First-principles data

LAK gives BCoFe (space group Pbcm) a density of states within about 0.4 eV of the Fermi level of 0.481 states/eV per atom, a spin polarisation near the Fermi level of -47.21 % and a largest spin moment on one atom of 2.642 μB.

r²SCAN gives Co₄Fe₃Pt₅ (space group Pmmm) a density of states within about 0.4 eV of the Fermi level of 0.597 states/eV per atom, a spin polarisation near the Fermi level of -50.24 % and a largest spin moment on one atom of 3.326 μB.